First-principles data

third intermediate in the aqueous cleavage of the Si-O bond of Si(OH)3-OHf(OH)3 (a cluster model of a silicate of Hf) by H3PO4, 3 further explicit waters, etchant at 1 mol/L, associative path; at this point: adduct
functional: B3LYP-D4/C-PCM
Si–O(leaving group) distance: 1.825 Å

second intermediate state on the reaction path for Si–O bond rupture by HF in water-solvated Si(OH)₂F-OSi(OH)₃ (cluster model for SiO₂), 6 further explicit waters, etchant at 1 mol/L, associative path; at this point: adduct
functional: B3LYP-D4/C-PCM
Si–O(leaving group) distance: 1.968 Å